DFT results

At the r2SCAN+rVV10 level, the etch step CH2F2(g) → CH2F (on 1 O and 1 Zn) + F (on 1 Zn), with the surface's Zn-O formed, and Zn-O parted (CH2F2 breaking its C-F bond) on bare (10-10) surface of wurtzite ZnO (1.34 nm² supercell) (remark: not checked against measurements) shows an E_ads of the reactant (negative if bound) of -0.72 eV and an E_rxn (product minus isolated reactants) of -1.63 eV.
At the HSE06 level, aluminum replacing boron complexed with aluminum replacing boron in hexagonal boron nitride (at the measured lattice, charge +1, spin 1/2, about C2 symmetry, nucleus: B with 3 N at 1.43 to 1.45 Å, 3.7 Å from the atom with the most spin, mean of 2 alike) (remark: in a test radical the isotropic part was over 25% off the all-electron value) shows a smallest-magnitude principal value of the ¹¹B hyperfine tensor of -0.21 MHz, a ¹¹B principal hyperfine component A2 (intermediate in magnitude) of 0.27 MHz, a largest-magnitude principal value of the ¹¹B hyperfine tensor of 2.13 MHz and a core polarisation term of the ¹¹B isotropic HFCC of -0.01 MHz.
According to HSE06-D3//r2SCAN+rVV10, HBr adsorbed on bare tetragonal SrTiO3(001) with SrO termination (molecularly adsorbed at 0.83 per nm²) (remark: not checked against measurements; the real surface's reconstruction is left out; at best metastable, as a reacted form is lower in r2SCAN+rVV10) has an adsorption energy E_ads (negative = exothermic) of -0.50 eV.
At the RPBE level, Cl diffusion within the Σ5 symmetric tilt grain boundary with (310) boundary plane and [001] tilt axis in fcc Rh (remark: the same calculation in r2SCAN missed its lab check) shows an energy of Cl in the substitutional position above its ground-state configuration there of 0.00 eV, a relative energy of the substitutional Cl–vacancy pair on Rh sites, referenced to the most stable Cl state there of 0.38 eV and an excess energy of interstitial or interstitialcy Cl over the most favorable Cl state there of 0.39 eV.